ScBiO₄ [No. 82]; PBE (remark: doubtful); me* 2.74 m0
GeBiSbTe₄, two-dimensional crystal, -1.5% uniaxial strain along the shortest lattice vector; LDA; me* 0.11 m0
HfSiC₂ [No. 160]; r2SCAN (remark: doubtful); me* 0.63 m0
MoSSe [P-6m2], -1.5% biaxial strain in the (0001) plane; LDA; me* 0.47 m0
LiCaAlF6 [P-31c], +1.5% biaxial strain in the (0001) plane; PBEsol; me* 0.58 m0
In₄SiGe₃O₁₄ [No. 166], -1% uniaxial deformation along [1-100]; PBE; me* 0.19 m0
Sn₃PtSe₈ [No. 12], biaxially strained by +1% in the (001) plane; r2SCAN; me* 0.40 m0
indium arsenate [No. 152], lattice parameters set to InPO₄ values; PBEsol; me* 0.34 m0
BaFCl [No. 129]; PBEsol+D3; me* 0.53 m0
lithium indium telluride [No. 160]; r2SCAN; me* 0.11 m0
In₂GaAlN₄ [No. 82]; r2SCAN; me* 0.15 m0
Si₂GeO₆ [No. 21], biaxially strained by -2% in the (001) plane; LDA; me* 0.54 m0
Y₆ScAlN₈ [No. 12]; revPBE (remark: doubtful: the gap is so narrow that the bands may be inverted); me* 0.20 m0
ordered W₀.₅Mo₀.₅S₂ [No. 6], biaxially strained by -0.5% in the (001) plane; LDA (remark: doubtful); me* 0.55 m0
beta-Ca₃Al₂N₄; PBEsol; me* 1.30 m0
lanthanum tantalate [No. 13]; WC; me* 1.56 m0
CsSrCl3 [Cm], -1.5% uniaxial strain along [100]; PBEsol; me* 0.41 m0
In₃GaSe₃S [No. 156], at 4 GPa; PBEsol+D3; me* 0.08 m0
Sr₂ZnH₆ [No. 139]; r2SCAN; me* 0.43 m0
GeSn₂N₄ [No. 11], +5.4% [100]/[010] shear strain; LDA; me* 0.14 m0
Li₂GaAlO₄ [No. 12]; RPBE; me* 0.44 m0
Y₂CH₂ [No. 119]; rev-vdW-DF2; me* 1.57 m0
CaCdCl₄ [No. 12]; PBEsol+D3; me* 0.44 m0
LiSi₂N₃ [No. 36]; SCAN; me* 0.79 m0
MgCdGa₂Al₂O₈ [No. 44], +2% [100] uniaxial strain, lateral dimensions fixed; PBEsol; me* 0.28 m0
3R-molybdenum disulphide [No. 160]; LDA; me* 0.58 m0 [lab value: MoS2 (P63/mmc): electron mass 0.85 m_e (approximate, electron-doped surface layer, density of order 1e13 cm-2, ARPES)]
SrLuCuS3 [Cmcm]; PBE; me* 0.61 m0
Sc₄AlGaN₆ [No. 5]; r2SCAN (remark: doubtful); me* 0.38 m0
MgMnO₃ [No. 140]; PBEsol (remark: doubtful); me* 0.37 m0
ordered Ta₀.₇₅Nb₀.₂₅N [No. 5], +3.38% [010]/[100] shear strain; r2SCAN (remark: doubtful); me* 0.58 m0
ordered In₀.₇₅Ga₀.₂₅P [No. 25], biaxially strained by +3% in the (001) plane; r2SCAN; me* 0.08 m0
laffittite (AgHgAsS₃); r2SCAN; me* 0.65 m0